{"compound": "ordered CuSe1.5S0.5", "space_group": "P21", "method": "r²SCAN", "elastic shear modulus [GPa]": 30, "Young's modulus (Y) [GPa]": 80}
{"compound": "BaSrGa4H4", "space_group": "P-3m1", "method": "r²SCAN", "elastic shear modulus [GPa]": 43.5, "Young's modulus (Y) [GPa]": 100}
{"compound": "EuRh5H2", "space_group": "Cmmm", "method": "r²SCAN", "elastic shear modulus [GPa]": 70, "Young's modulus (Y) [GPa]": 183}
{"compound": "infinite-layer CaFeO2", "space_group": "P4/mmm", "method": "r2SCAN+U", "elastic shear modulus [GPa]": 66, "Young's modulus (Y) [GPa]": 169}
{"compound": "alpha-Na3PS4", "method": "r2SCAN+rVV10", "elastic shear modulus [GPa]": 9.3, "Young's modulus (Y) [GPa]": 25}
{"compound": "ZrTi2B2O", "space_group": "Cmmm", "method": "GGA-PBE", "elastic shear modulus [GPa]": 136, "Young's modulus (Y) [GPa]": 337}
{"compound": "Ra7SrO8", "space_group": "P4/mmm", "method": "r2SCAN+rVV10", "elastic shear modulus [GPa]": 33, "Young's modulus (Y) [GPa]": 86}
{"compound": "TiZn", "space_group": "Fd-3m", "method": "r²SCAN", "elastic shear modulus [GPa]": 42, "Young's modulus (Y) [GPa]": 112}
{"compound": "LaPt2B", "space_group": "P6222", "method": "GGA-PBE", "elastic shear modulus [GPa]": 34, "Young's modulus (Y) [GPa]": 94}
{"compound": "Ta4MnNi", "space_group": "I422", "system": "no spin", "method": "r²SCAN", "elastic shear modulus [GPa]": 76, "Young's modulus (Y) [GPa]": 205}
{"compound": "TiNb2MoN4", "space_group": "R-3m", "method": "GGA-PBE", "elastic shear modulus [GPa]": 194, "Young's modulus (Y) [GPa]": 482}
{"compound": "Nb3Co", "space_group": "Pm-3n", "method": "r²SCAN", "elastic shear modulus [GPa]": 84, "Young's modulus (Y) [GPa]": 219}
{"compound": "AcPdBi", "space_group": "F-43m", "method": "r2SCAN+rVV10", "elastic shear modulus [GPa]": 29, "Young's modulus (Y) [GPa]": 76}
{"compound": "Tl2La2Ti3O10", "space_group": "C2/m", "method": "r²SCAN", "elastic shear modulus [GPa]": 28, "Young's modulus (Y) [GPa]": 74}
{"compound": "BaMg2FeH8", "space_group": "P-3m1", "method": "r²SCAN", "elastic shear modulus [GPa]": 43, "Young's modulus (Y) [GPa]": 102}
{"compound": "Yb2AsI", "space_group": "R-3m", "method": "r²SCAN", "elastic shear modulus [GPa]": 26.8, "Young's modulus (Y) [GPa]": 64}